Simulation summary

rutile GeO2 (P42/mnm), Os on Ge's site, charge +1, spin 3/2, about D2h symmetry, nucleus: Os with 6 O at 1.93 to 1.94 Å, part of the defect and with the most spin by HSE06 hybrid DFT (remark: transition-metal guests' couplings missed their lab check; the ground state is unsure; much of the isotropic part may be the PAW potential's error; the PAW potential made test molecules' isotropic parts too large; the orbital term is left out, and may be large; the isotropic part lacks core polarization; in a test radical the isotropic part was over 25% off the all-electron value) → isotropic ¹⁸⁹Os hyperfine coupling a -291 MHz
beta-Si3N4 (P63/m), Os on Si's site, charge +1, spin 1/2, about Cs symmetry, nucleus: Os with 4 N at 1.84 to 1.96 Å, part of the defect and with the most spin by HSE06 hybrid DFT (remark: transition-metal guests' couplings missed their lab check; much of the isotropic part may be the PAW potential's error; the PAW potential made test molecules' isotropic parts too large; the orbital term is left out, and may be large; the isotropic part lacks core polarization; in a test radical the isotropic part was over 25% off the all-electron value) → isotropic ¹⁸⁹Os hyperfine coupling a -273 MHz
baddeleyite-type HfO2, substitutional Os on the Hf site, charge -3, spin 1/2, about C1 symmetry, nucleus: Os with 4 O at 1.97 to 2.09 Å and 1 Hf at 2.62 Å, part of the defect and with the most spin by HSE06 hybrid DFT (remark: transition-metal guests' couplings missed their lab check; this charge is never the stable one; much of the isotropic part may be the PAW potential's error; the PAW potential made test molecules' isotropic parts too large; the orbital term is left out, and may be large; the isotropic part lacks core polarization; in a test radical the isotropic part was over 25% off the all-electron value) → isotropic ¹⁸⁹Os hyperfine coupling a -287 MHz